Calculated properties

compound	symmetry	system	functional	remark	result
orthorhombic HfTa2C2	Immm	-	DFT-HSE06	-	density of states within about 0.2 eV of the Fermi level 0.243 states/eV per atom
tetragonal Nb5Pd4Au	P4/mmm	-	DFT-r2SCAN	-	density of states within about 0.2 eV of the Fermi level 0.765 states/eV per atom
tetragonal VPd(100) surface	P4/nmm	4.6 Å slab	DFT-r2SCAN	-	density of states within about 0.2 eV of the Fermi level 0.617 states/eV per atom
V3Cr4	R3m	(11-20) surface, 4.0 Å film	DFT-PBEsol	-	density of states within about 0.2 eV of the Fermi level 1.485 states/eV per atom
BaAg2Ge2	I4/mmm	(100) surface, 9.1 Å film	DFT (LDA)	-	density of states within about 0.2 eV of the Fermi level 0.431 states/eV per atom
Mn6Co5Pt	Immm	(001) surface, 6.1 Å film	DFT-HSE06	-	density of states within about 0.2 eV of the Fermi level 0.238 states/eV per atom; spin polarisation near the Fermi level 16.39 %; largest spin moment on one atom 4.049 μB
tetragonal Co2Ni(001) surface	I4_1/amd	5.2 Å slab	PBEsol+SOC	-	density of states within about 0.2 eV of the Fermi level 1.524 states/eV per atom; largest spin moment on one atom 1.884 μB; largest orbital moment on one atom, in size 0.097 μB
monoclinic Au8In	C2/m	-	GAM	doubtful	density of states within about 0.2 eV of the Fermi level 0.272 states/eV per atom
tetragonal TiTaSb(001) surface	I4/mmm	14.3 Å slab	DFT-PBEsol	-	density of states within about 0.2 eV of the Fermi level 0.758 states/eV per atom
BaAgSi	-	film with its surfaces parallel to the (11-20) planes, with a thickness of about 11 Å, orientation given in the ordered crystal's own axes	DFT-r2SCAN	-	density of states within about 0.2 eV of the Fermi level 0.850 states/eV per atom
monoclinic Pt3Au2Cu4	C2/m	-	DFT (LDA)	-	density of states within about 0.2 eV of the Fermi level 0.421 states/eV per atom
monoclinic Fe2Co3Ni2(100) surface	C2/m	11.5 Å slab	DFT-r2SCAN	-	density of states within about 0.2 eV of the Fermi level 0.702 states/eV per atom; spin polarisation near the Fermi level -56.72 %; largest spin moment on one atom 3.231 μB
VB2	-	film with its surfaces parallel to the (10-11) planes, approximately 8 Å thick, with Ta on the outermost V sites	rVV10	-	density of states within about 0.2 eV of the Fermi level 0.308 states/eV per atom
orthorhombic Ce2Ni2Sn(001) surface	Immm	7.7 Å slab	PBEsol+SOC	-	density of states within about 0.2 eV of the Fermi level 2.770 states/eV per atom; largest spin moment on one atom 0.770 μB; largest orbital moment on one atom, in size 0.639 μB
Rh2B	-	film with its surfaces parallel to the (001) planes, ~8 Å thick	DFT-HSE06	-	density of states within about 0.2 eV of the Fermi level 0.492 states/eV per atom
monoclinic Ba2PtAs2(010) surface	C2/m	8.5 Å slab	DFT-PBEsol	-	density of states within about 0.2 eV of the Fermi level 0.557 states/eV per atom